Computed values

r2SCAN+rVV10 gives Fm-3m Al(110) on Fm-3m K2SnCl6(110) (remark: this method failed a lab check: work of separation) a work of separation of 0.808 J/m².

r2SCAN+rVV10 predicts that Bi2OS2(001) [P4/nmm]/BaTe2(101) [I4/mcm] has a work of separation of 0.427 J/m², a shortest distance across of 3.23 Å and an interface dipole of 0.471 eV.

r2SCAN+rVV10 predicts that Mg2Si(111) [Fm-3m]/BiO2(111) [C2/c] has a work of separation of 3.04 J/m², a shortest distance across of 1.69 Å and an interface dipole of -2.84 eV.

r2SCAN+rVV10 predicts that AuSn4(010) [Ccce]/CdS(10-10) [P6_3mc] (remark: this method failed a lab check: work of separation) has a work of separation of 0.614 J/m².